orthorhombic Ta2O5 (ditantalum pentoxide) (Pbam), +1% axial strain in the [100] direction; r2SCAN; mean electron effective mass 0.72 electron masses
cubic La2FeAlSe6 (Fm-3m); PBEsol; formation energy -0.99 eV per atom
monoclinic Co3Pt8 (C2/m), in the Co3Ni8 lattice; r2SCAN; net magnetic moment 0.63 μB per atom
rhombohedral lanthanum aluminium oxide (R-3c); r2SCAN; formation energy -3.69 eV per atom [observed: formation enthalpy -1801.6 kJ/mol (perovskite, 298 K)]
PdCo2Pt5Ni2 (P2/m), +2% uniaxial strain along [100]; r2SCAN; density of states within about 0.2 eV of the Fermi level 0.832 states/eV per atom; spin polarisation near the Fermi level -50.75 %; largest spin moment on one atom 2.230 μB; energy relative to the unstrained cell 4.296 meV/atom; uniaxial stress, positive in tension 4.963 GPa
HfSn3S6Se2 (P3m1), +1.5% biaxial strain in the (10-10) plane; HSE03; theoretical smallest direct gap 1.538 eV
tetragonal CsKGa2Pb2 (P4mm); r2SCAN; volume 35.4 Å³ per atom
trigonal CaPdPO6 (P312), in the BaPdPO6 lattice; BLYP (remark: doubtful: the average over energy may be far from the value at the Fermi level itself, and can even change the other way); density of states within about 0.2 eV of the Fermi level 0.670 states/eV per atom
monoclinic Ni5Si (C2/m), in the Cu5Si lattice; PBEsol; density of states within about 0.2 eV of the Fermi level 1.371 states/eV per atom; spin polarisation near the Fermi level -27.12 %; largest spin moment on one atom 0.206 μB
monoclinic Tl2Ti2O7 (C2/m); LDA; mean electron effective mass 0.77 electron masses
MgHg2Zn2Te5 (Imm2); HSE06; theoretical smallest direct gap 1.139 eV
rhombohedral GeSi7C2 (R3m); HSE06 (remark: doubtful: it includes the strain energy of another functional's geometry); formation energy 0.34 eV per atom
trigonal Fe2Ga2S5 (P-3m1); r2SCAN+rVV10 (remark: not the ground state; doubtful: the cell isn't fully relaxed); density of states within about 0.2 eV of the Fermi level 0.591 states/eV per atom; spin polarisation near the Fermi level -99.99 %
tetragonal AgCuSO4 (I-4); r2SCAN; onset of strong absorption (10 per μm) 3.672 eV; reflectance at 589 nm 10.65 %; refractive index at 589 nm 1.964; extinction coefficient at 589 nm 0.086; refractive index at 193 nm 2.078; extinction coefficient at 193 nm 0.346
monoclinic BeP2 (beryllium diphosphide) (P21/c), under 10 GPa; mBJ; hole mass (harmonic mean over directions) 0.464 m_e
Fe3CoPtNi7 (Pmmm), -0.5% biaxial strain in the (001) plane; MACE-MPA-0 (machine-learned potential); energy relative to the unstrained cell 0.516 meV/atom; mean in-plane stress, positive in tension -1.434 GPa
hexagonal Ti4GeC2P (P-6m2), +0.5% axial strain in the [11-20] direction; MS-B86bl; density of states within about 0.2 eV of the Fermi level 0.376 states/eV per atom
trigonal Fe2Pd (P-3m1), in the Fe2Ni lattice; PBEsol; density of states within about 0.2 eV of the Fermi level 1.184 states/eV per atom; spin polarisation near the Fermi level -57.71 %; largest spin moment on one atom 2.709 μB
trigonal SbS (P-3m1); LDA; volume 23.8 Å³ per atom
UAl3 (Pm-3m), +2.25% uniaxial strain along [001], other dimensions held; HSE06 (remark: not the ground state; doubtful); lowest optical phonon at the zone centre (negative if imaginary) 150.6 cm⁻¹
tetragonal SnCl2F (I4/mmm), under 2 GPa; HSE06 (remark: doubtful); hole mass (harmonic mean over directions) 0.458 m_e
rhombohedral YAl3O6 (R-3); PBEsol; hole mass (harmonic mean over directions) 1.358 m_e; shear modulus (Hill average) 104.5 GPa; Young's modulus (Hill average) 262.4 GPa; elastic constant C11 399.9 GPa; elastic constant C12 132.9 GPa
Bi4Ti3O12 (I4/mmm), at 7.5 GPa; r2SCAN0; theoretical smallest direct gap 4.867 eV
monoclinic Cu4AlInS6 (Cm); HISS; density of states within about 0.4 eV of the Fermi level 0.377 states/eV per atom